Mg4P6Rh7 (Im-3m) by DFT-r2SCAN → reaction energy for release of solid Mg 0.98 eV per Mg atom, first-step mass loss due to Mg release 9.7 %
CaGeLa2O6 (R-3) by r²SCAN+rVV10 → volume 13.0 Å³ per atom